First-principles data

Calculations on the Si-Si pair (Si_{Al}–Si_{Al}) in θ-aluminium oxide [C2/m] (charge -2, Cs symmetry, atom: the defect's Si with the shorter distance to its nearest O, with 3 O and 1 Si as neighbours) with r2SCAN yield an Einstein wavenumber ν̃_E in the stiffest direction with the remaining atoms held fixed of 624 cm⁻¹, a single-atom vibrational frequency along the axis of intermediate stiffness with all other atoms frozen of 573 cm⁻¹ and an Einstein wavenumber along the softest principal axis (all other atoms fixed) of 567 cm⁻¹.

Calculations on an ordered monolayer of the phosphonic acid C18H39O3P (R-PO(OH)2 → RPO3H* + ½ H2, R = octadecyl) on bare Al(111) surface (4.84 molecules per nm², 1 per cell) with BEEF-vdW on rev-vdW-DF2 geometries (remark: not checked against measurements; a thicker slab binds a little more weakly) yield an energy change per molecule on reaction of the gas with the uncoated surface (negative if energy is released) of -3.08 eV.

With PBEsol on HSE06 geometries, we obtain for S on O's site next to Sn on Hf's site in monoclinic HfO2 [P21/c] (charge +1, spin 1/2, on the O site with 3 Hf at a mean 2.08 Å, about C1 symmetry, nucleus: S with 1 Sn at 2.33 Å, 2 O at 2.37 to 2.61 Å and 3 Hf at 2.48 to 2.88 Å, part of the defect and with the most spin) (remark: this charge is never the stable one) an e²Qq/h of ³³S of -24.3 MHz and a spin-up minus spin-down electron count in the atom's Voronoi cell of 0.438 electrons.

With r²SCAN+rVV10, we obtain for the reaction H2 → H* + H* (dissociative adsorption) on bare Pd(111) (1.05 nm² cell) (remark: r2SCAN+rVV10's magnetism here may be an artefact) a TS bond length of the H–H bond that is cleaved of 0.96 Å and a lower limit of the transition-state imaginary frequency of 191 cm⁻¹.

Calculations on the ligand transfer F* + HBr → Br* + HF, which hands Br to a top Si atom (originally bonded to 3 O and 1 F) on α-cristobalite SiO2(101) with an F coverage of 4.9 nm⁻² (1.63 nm² cell) with RPBE//r²SCAN+rVV10 (remark: r2SCAN+rVV10 missed its lab check on barriers) yield a ΔE‡ relative to the adsorbed state of 1.80 eV, a ΔETS (relative to the separated reactants) of 1.90 eV, a reverse activation barrier relative to the adsorbed products of 1.23 eV and an effective barrier including desorption, defined as the largest rise from any state to a later state of 1.90 eV.

Calculations on a C atom (in C2H6, which has no bond to the surface; bonded to 3 H and C; one of 2 alike) of reacted InMe3 (split into CH3ClIn (with Cl from the slab, on Si) and C2H6 (with no bond to the surface)) on dimerized (100) surface of Si0.5Ge0.5 with (2×1) periodicity and one chlorine atom adsorbed on each dimer atom (coverage 0.82 per nm²) with r²SCAN ΔSCF on r²SCAN+rVV10 geometries (remark: not checked against measurements; one random arrangement of the alloy; other products may be lower) yield a C 1s core-level shift relative to C bonded to 3 H and In in gas-phase InMe3 of 0.35 eV, an initial-state part of the C 1s shift relative to C bonded to 3 H and In in gaseous InMe3 of 0.56 eV and a final-state (screening) part of the C 1s shift relative to C bonded to 3 H and In in gaseous InMe3 of -0.21 eV.

Calculations on Nb diffusion along the coincident-site Cu(111)/Si3N4(0001) heterointerface (β-Si3N4) (matched at 9:1 surface cells, rotated by 0°, Si3N4 strained by -0.3% and -0.3%) with r2SCAN (remark: this method missed its lab check; an idealized interface) yield a segregation energy, E_seg, with respect to the most stable bulk site in Cu (negative for attraction) of -0.74 eV.

Calculations on Be on Al's site in Mo3Al [Pm-3n] (rich limits set by the pure elements or spontaneous vacancies, ignoring other compounds) with r2SCAN (remark: not checked against measurements) yield a heat of solution of bulk beryllium at the Mo-rich limit of -0.11 eV and a heat of solution of bulk beryllium at the Al-rich limit of 0.92 eV.

Calculations on the H-In pair (H_{i}–In_{Ga}) in gallium(III) nitride (net spin 1 μB at charge 0 and 0 μB at charge -1, in a metastable form at charge 0) with DD-r²SCAN + one-dimensional multiphonon theory with HSE06 coupling (remark: one charge is never the lowest (negative U); the pair isn't bound at some charges; other routes probably dominate; such values missed their lab check badly, and real capture can be far faster) yield a direct MPE hole capture cross section at 300 K (initial charge -1) of 4.7e-21 cm².

Calculations on a Zn atom occupying a Ti lattice site (Zn_{Ti}) in rutile titania [P42/mnm] (charge -1, spin 1/2, about Cs symmetry, nucleus: Ti with 6 O at 1.83 to 2.09 Å, 2.09 Å from the atom with the most spin) with DD-PBE0 on HSE06 geometries (remark: this charge is never the stable one) yield an isotropic HFCC of titanium-47 of 3.02 MHz, a ⁴⁷Ti anisotropic hyperfine coupling b (A∥ = a + 2b) of -0.17 MHz, a quadrupole coupling constant eQV_zz/h for titanium-47 of -19.1 MHz and a spin-up minus spin-down electron count in the atom's Voronoi cell of -0.019 electrons.

With PBEsol, we obtain for the band of the Si-Cl stretch of Cl bonded to Si (one mode per cell) at the reacting site before the step Cl* + H* → HCl(g) (at the two atoms of one dimer (Si-Cl and C-H)) on otherwise unpassivated Si(001)-2×1 surface (2.4 nm² cell) (remark: not checked against measurements; rough, from few k-points) an infrared band strength per cell, summed over the two in-plane axes of 4.7 km/mol.

Calculations on initially bare GaAs(110), after adsorbing 4.4 HCl per nm² (1.35 nm² cell) with r²SCAN+rVV10 yield a mean Bader charge of added H bonded to 1 As of -0.14 e and an average H–As bond length of added H bonded to 1 As of 1.502 Å.